Task: estimate the WC result for Ba₃MgTa₂S₉ (No. 164) (remark: doubtful: the gap is so narrow that the bands may be inverted).
Answer: m_e* 0.24 m0